Computed values

With r2SCAN meta-GGA, we obtain for the KSr$_{2}$RuO$_{5}$ (010) surface (space group #71) (film 12.2 angstroms in thickness) (remark: not the ground state) a γ$_{surf}$ of 1.04 J m-2. Calculations on Na$_{4}$La$_{2}$TcReN$_{8}$ (space group #5) with HSE06 hybrid DFT yield a computed E$_{g}$ of 2.46 eV. Calculations on Cd2Hg4S5Te (space group P3) with DFT-LDA (remark: doubtful: it includes the strain energy of another functional's geometry) yield a formation energy of -0.35 eV per atom. With r2SCAN meta-GGA, we obtain for a sulfur-on-oxygen substitution (site 1 of 3) in Ba$_{2}$CuSi$_{2}$O$_{7}$ (space group #113) (1-in-28 replacement) a substitutional energy of 4.39 eV. With HSE12s, we obtain for HfCoGe (space group #190) a density of electronic states g(E) within roughly 0.4 eV on either side of the Fermi level of 0.248 states/eV per atom. Calculations on a neutral Fe vacancy in FeCo3 (space group R-3m) (36-atom cell, Fe-rich) with r2SCAN meta-GGA yield a ΔE$_{f}$ of 1.43 eV. With r2SCAN meta-GGA, we obtain for Pt2Cu3 (space group P42/m) a density of electronic states g(E) within roughly 0.2 eV on either side of the Fermi level of 0.523 states/eV per atom. Calculations on a lead-on-titanium substitution (next to 3 C) in Ti$_{4}$Ga$_{2}$CN (space group #164) (1-in-16 replacement) with r2SCAN meta-GGA yield an a-axis length of 3.057 Å, a c-axis length of 13.44 Å, an average distance from the dopant site to its 3 nearest neighbors of 2.521 Å and a relative variation of the volume per atom of 2.655 %. Calculations on the HfZrRuCo (110) surface (space group #216) (film 4.5 angstroms in thickness) with DFT-LDA yield a vacuum work function of 3.71 eV. With HSE06 hybrid DFT, we obtain for Ti$_{3}$AgS$_{6}$ (space group #163) a density of electronic states g(E) within roughly 0.4 eV on either side of the Fermi level of 0.330 states/eV per atom. With MACE-MPA-0 (machine-learned potential), we obtain for Fe3Al2Si (space group P63/mmc) a volume of 12.3 Å3/atom. Calculations on a neutral germanium monovacancy (site 4 of 6) in SnGe$_{6}$ (space group #2) (28-atom supercell, Ge-rich conditions) with DFT (PBEsol) (remark: doubtful: a label or description may not fit the structure that was computed) yield a ΔE$_{f}$ of 1.44 eV. Calculations on Ga$_{2}$AlP$_{2}$Sb (space group #44) with DFT (PBEsol) yield an isotropic aggregate V$_{S}$ of 3.137 km/s and a Θ$_{D}$ (elastic) of 366.2 K. With DFT (PBEsol), we obtain for the L12 CrPt$_{3}$ (311) surface (film 5.8 angstroms in thickness) a γ$_{surf}$ of 2.47 J m-2. With HSE06 hybrid DFT, we obtain for a neutral Si vacancy in AuSiAs (space group P1) (36-atom cell, from the pure elements) (remark: doubtful: it includes the strain energy of another functional's geometry) a ΔE$_{f}$ of 3.12 eV. With N12, we obtain for the Ba$_{4}$ZnO (100) surface (space group #63) (film 10.2 angstroms in thickness) a density of electronic states g(E) within roughly 0.2 eV on either side of the Fermi level of 0.888 states/eV per atom. With DFT (PBEsol), we obtain for Zn substituting for Ag in La5Ag (space group P4/mmm) (1 in 4) a density of electronic states g(E) within roughly 0.4 eV on either side of the Fermi level of 1.356 states/eV per atom. Calculations on the Y$_{4}$AgIn (110) surface (space group #123) (film 10.0 angstroms in thickness) with r2SCAN meta-GGA yield a γ$_{surf}$ of 0.95 J m-2. With r2SCAN meta-GGA, we obtain for ordered Ba$_{0.75}$Ca$_{0.25}$O (space group #221) a bulk modulus B of 82 GPa. With DFT-LDA, we obtain for the Ru$_{3}$CoNiAl$_{5}$ (110) surface (space group #99) (film 4.2 angstroms in thickness) (remark: doubtful) a vacuum work function of 4.78 eV. Calculations on LaY5Ta2O14 (space group P1) (close pair) with HSE06 hybrid DFT (remark: doubtful: the reference from which the result counts may be unsound) yield a pair interaction energy E$_{int}$ (negative values indicate attraction) of 0.585 eV. Calculations on the PtGe$_{2}$ (110) surface (space group #58) (film 4.2 angstroms in thickness) with r²SCAN+SOC yield a density of electronic states g(E) within roughly 0.4 eV on either side of the Fermi level of 0.703 states/eV per atom. Calculations on the (010) surface of ScRh6Ga5 (space group Cmmm) (12.8 Å film) with DFT (PBEsol) yield a density of electronic states g(E) within roughly 0.2 eV on either side of the Fermi level of 0.381 states/eV per atom. With r2SCAN meta-GGA, we obtain for Fe$_{2}$Pd$_{8}$Au (space group #12) a formation energy of -0.15 eV per atom.